Calculated properties

crystal; system; functional; remark; result
amorphous oxide with a metal composition of In:Ga:Zn = 2:1:1; "In atom (bonded to 5 O; to 6 O without the defect; 2.84 Å from the defect) at an O vacancy with one H 2.6 Å away (charge -1; as H on metal; the missing O was bonded to 3 In; the metals nearest to the vacant site are In at 1.7 Å, In at 1.8 Å, In at 2.3 Å, In at 3.1 Å and Ga at 3.4 Å)"; LAK on r2SCAN geometries; "such values missed their lab check, which had only other elements; a learned potential made the glass; it may ionize in a larger cell; metals trap two of the electrons, and in HSE06 such forms are almost never as stable as charge +1"; ¹¹⁵In NMR quadrupolar coupling parameter C_Q 249 MHz
a-InZnO (In:Zn = 5:1); In atom (bonded to 6 O at 2.12 to 2.37 Å) (the lower in coupling of 2 such), no defects, quench #4; r2SCAN with semicore states; "such values missed their lab check, which had only other elements; a learned potential made the glass"; ¹¹⁵In NMR quadrupolar coupling parameter C_Q 189 MHz
a-InGaO (In:Ga = 2:1); "In atom (bonded to 6 O; 3.59 Å from the defect) at an O vacancy (charge 0; the missing O was bonded to 2 In and 1 Ga; nearest metals Ga at 1.6 Å, In at 1.9 Å, In at 2.6 Å, Ga at 3.1 Å and In at 3.6 Å)"; r²SCAN; "such values missed their lab check, which had only other elements; a learned potential made the glass"; "¹¹⁵In NMR quadrupolar coupling parameter C_Q 280 MHz; EFG tensor asymmetry 0.30"
a-InGaO (In:Ga = 3:1); "In atom (bonded to 6 O; 3.95 Å from the defect) at an O vacancy (charge +2; the missing O was bonded to 2 In and 2 Ga; nearest metals Ga at 2.0 Å, Ga at 2.1 Å, In at 2.6 Å, In at 2.7 Å and In at 3.6 Å)"; HSE06 on r2SCAN geometries; "such values missed their lab check, which had only other elements; a learned potential made the glass"; ¹¹⁵In NMR quadrupolar coupling parameter C_Q 224 MHz
amorphous oxide with a metal composition of In:Ga:Zn = 3:2:1; In atom (bonded to 6 O at 2.09 to 2.44 Å), no defects, quench #4; LAK on r2SCAN geometries; "such values missed their lab check, which had only other elements; a learned potential made the glass"; ¹¹⁵In NMR quadrupolar coupling parameter C_Q -182 MHz
amorphous In-Ga-Zn oxide (In:Ga:Zn = 3:1:1); "In atom (bonded to 5 O; 3.19 Å from the defect) at an O vacancy (charge +2; the missing O was bonded to 2 In and 1 Ga; nearest metals Ga at 2.1 Å, In at 2.2 Å, In at 2.3 Å, In at 3.2 Å and Zn at 3.3 Å)"; HSE06 on r2SCAN geometries; "such values missed their lab check, which had only other elements; a learned potential made the glass; includes a lasting rearrangement of the glass"; ¹¹⁵In NMR quadrupolar coupling parameter C_Q 165 MHz
a-InGaO (In:Ga = 1:2); "In atom (bonded to 6 O; 3.66 Å from the defect) at an O vacancy holding two H (charge 0; as two H on metals; the missing O was bonded to 2 In and 1 Ga; nearest metals Ga at 1.9 Å, Ga at 2.7 Å, In at 2.9 Å, Ga at 3.2 Å and In at 3.3 Å)"; r²SCAN; "such values missed their lab check, which had only other elements; a learned potential made the glass"; "¹¹⁵In NMR quadrupolar coupling parameter C_Q 188 MHz; EFG tensor asymmetry 0.55"
amorphous oxide with a metal composition of In:Ga:Zn = 10:1:1; In atom (bonded to 5 O at 2.09 to 2.18 Å), no defects, quench #5; LAK on r2SCAN geometries; "such values missed their lab check, which had only other elements; a learned potential made the glass"; ¹¹⁵In NMR quadrupolar coupling parameter C_Q 158 MHz
a-InZnO (In:Zn = 2:1); "In atom (neighbours O at 2.14, 2.14, 2.15, 2.20, 2.29 and 2.31 Å; nearest metal Zn at 2.98 Å; 2.65 Å from the defect) at interstitial H (charge +1; as a hydroxyl; nearest metals Zn at 2.4 Å, In at 2.5 Å, In at 2.6 Å, In at 2.7 Å and Zn at 2.8 Å)"; HSE06 on r2SCAN geometries; "such values missed their lab check, which had only other elements; a learned potential made the glass"; "¹¹⁵In NMR quadrupolar coupling parameter C_Q -179 MHz; EFG tensor asymmetry 0.63"
amorphous In2O3; In atom (bonded to 6 O at 2.13 to 2.29 Å), defect-free, quenched sample 7; LAK on r2SCAN geometries; "such values missed their lab check, which had only other elements; a learned potential made the glass"; ¹¹⁵In NMR quadrupolar coupling parameter C_Q 165 MHz
amorphous In-Ga-Zn oxide (In:Ga:Zn = 1:4:1); "In atom (bonded to 6 O; 3.95 Å from the defect) at an O vacancy (charge 0; the missing O was bonded to 1 In and 2 Ga; nearest metals Ga at 1.3 Å, In at 1.9 Å, Ga at 2.0 Å, Zn at 3.3 Å and Ga at 3.4 Å)"; HSE06 on r2SCAN geometries; "such values missed their lab check, which had only other elements; a learned potential made the glass"; ¹¹⁵In NMR quadrupolar coupling parameter C_Q -175 MHz
amorphous oxide with a metal composition of In:Ga:Zn = 4:1:1; "In atom (bonded to 5 O; 3.99 Å from the defect) at an O vacancy (charge 0; the missing O was bonded to 4 In; nearest metals In at 1.9 Å, In at 2.2 Å, In at 2.3 Å, In at 2.7 Å and In at 3.9 Å)"; LAK on r2SCAN geometries; "such values missed their lab check, which had only other elements; a learned potential made the glass"; ¹¹⁵In NMR quadrupolar coupling parameter C_Q 245 MHz